Calculated properties

- the product complex of the gas-phase reaction Ru(C2H5)Cp(CO)2 + Si(NH2)4 → Ru(NHSi(NH2)3)(C2H5)(CO)2 + CpH, singlet; second reactant: a molecular model of an amino group; surface modeled: silicon nitride: r²SCAN-D4//ωB97X-D3(BJ) (remark: not checked against measurements) ΔH(298 K) relative to separated reactants 57.2 kJ/mol
- the product complex of the gas-phase reaction Al(CH3)3 + SiF(OSiH3)3 → Al(CH3)2F + Si(CH3)(OSiH3)3, singlet; second reactant: a molecular model of a fluoride; surface modeled: silica: r²SCAN-D4//ωB97X-D3(BJ) (remark: not checked against measurements) ΔH(298 K) relative to separated reactants -144.7 kJ/mol
- the reactant complex of the gas-phase ligand exchange Ni(CH2CHCH2)Cp + Zn(C2H5)2 → Ni(C2H5)Cp + Zn(CH2CHCH2)(C2H5), singlet: ωB97M-V//ωB97X-D3(BJ) (remark: not checked against measurements) ΔH(298 K) relative to separated reactants -23.8 kJ/mol
- reactant complex of the gas-phase reaction CoCp(CO) + Si(OH)(OSiH3)3 → CoH(OSi(OSiH3)3)Cp(CO), triplet; second reactant: a molecular model of a lone silanol; surface modeled: silica: PBE0-D3(BJ)//ωB97X-D3(BJ) (remark: not checked against measurements) ΔH(298 K) relative to separated reactants -42.2 kJ/mol
- the product complex of the gas-phase ligand exchange TiF4 + Si2H6 → TiHF3 + SiH3SiH2F, singlet: PW6B95-D3(BJ)//ωB97X-D3(BJ) (remark: not checked against measurements) ΔH(298 K) relative to separated reactants 53.2 kJ/mol
- intermediate in the gas-phase ligand-exchange reaction RhCl(CO)2 + BH3 → RhH(CO)2 + BH2Cl, singlet, both breaking and forming bonds present: PBE0-D3(BJ)//ωB97X-D3(BJ) (remark: not checked against measurements) ΔH(298 K) relative to separated reactants -185.1 kJ/mol
- the product complex of the gas-phase ligand exchange NiCl2 + AlH3 → NiHCl + AlH2Cl, triplet: PW6B95-D3(BJ)//ωB97X-D3(BJ) (remark: not checked against measurements) ΔH(298 K) relative to separated reactants -187.6 kJ/mol
- gas-phase Ta(CH3)3Cl2···BH3 adduct formed prior to ligand exchange to TaH(CH3)2Cl2 and BH2CH3, calculated as a singlet: ωB97M-V//ωB97X-D3(BJ) (remark: not checked against measurements) ΔH(298 K) relative to separated reactants -56.6 kJ/mol
- reactant complex (RC) of the silylation CuCl(g) + SiH2Cl2(g) → Cu(SiHCl2)(g) + HCl(g), calculated as a singlet: PBE0-D3(BJ)//ωB97X-D3(BJ) (remark: not checked against measurements) ΔH(298 K) relative to separated reactants -87.7 kJ/mol
- product complex of the gas-phase reaction WF6 + Si(OOH)(OSiH3)3 → W(OOSi(OSiH3)3)F5 + HF, singlet; second reactant: a molecular model of a hydroperoxide; surface modeled: silica: PW6B95-D3(BJ)//ωB97X-D3(BJ) (remark: not checked against measurements) ΔH(298 K) relative to separated reactants -17.5 kJ/mol
- reactant complex of the gas-phase oxygen transfer Ru(C6H6) + N2O → RuO(C6H6) + N2, on the triplet surface: PW6B95-D3(BJ)//ωB97X-D3(BJ) (ωB97X-V for some structures) (remark: not checked against measurements) ΔH(298 K) relative to separated reactants -65.5 kJ/mol
- reactant complex of the gas-phase reaction Ru(tmm)(CO)2 + Si(NH2)(OSiH3)3 → RuH(NHSi(OSiH3)3)(tmm)(CO)2, singlet; second reactant: a molecular model of an amino group on oxide; surface modeled: silicon oxynitride; tmm: trimethylenemethane: PBE0-D3(BJ)//ωB97X-D3(BJ) (remark: not checked against measurements) ΔH(298 K) relative to separated reactants -117.6 kJ/mol
- intermediate of the gas-phase oxidative addition Mo(CH2CHCH2)Cp(CO) + H2 → MoH2(CH2CHCH2)Cp(CO), singlet, both breaking and forming bonds present: PBE0-D3(BJ)//ωB97X-D3(BJ) (remark: not checked against measurements) ΔH(298 K) relative to separated reactants -89.8 kJ/mol
- post-reactive complex in the gas-phase abstraction reaction of IrCl3 with SiH3 to give IrCl2 and SiH3Cl, quartet PES: ωB97M-V//ωB97X-D3(BJ) (remark: not checked against measurements; strong spin-orbit coupling is left out) ΔH(298 K) relative to separated reactants -250.0 kJ/mol
- reactant complex of the gas-phase oxidative addition RhCp(CO) + HCl → RhHCpCl(CO), calculated as a singlet: PBE0-D3(BJ)//ωB97X-D3(BJ) (remark: not checked against measurements) ΔH(298 K) relative to separated reactants -66.1 kJ/mol
- product complex for the gas-phase ligand-exchange reaction SnCl2 + Si2H6 → SnHCl + SiH3SiH2Cl, calculated as a singlet: PBE0-D3(BJ)//ωB97X-D3(BJ) (remark: not checked against measurements) ΔH(298 K) relative to separated reactants 24.9 kJ/mol